First-principles data

transition-state theory on r²SCAN+rVV10 (no better than guessing on published processes) predicts that the initial uptake of tetrakis(dimethylamido)hafnium after the inhibitor butanal (100 Pa; a full layer wherever it stays) on bare W(110) versus hydroxylated monoclinic ZrO2(-111), with 4.5 bridging OH per nm² (precursor at 10 Pa) (remark: this method missed its lab check on sticking probabilities; first steps on ideal surfaces, not a film's selectivity; this approach missed its lab check on selectivity; uptake on W(110) may be too high; uptake on ZrO2 is rough) has a log10 of the relative uptake rate on W(110) versus ZrO2 at 150 °C of -6.1, a log10 of the relative uptake rate on W(110) versus ZrO2 at 250 °C of -16.5 and a log10 of the relative uptake rate on W(110) versus ZrO2 at 350 °C of -15.5.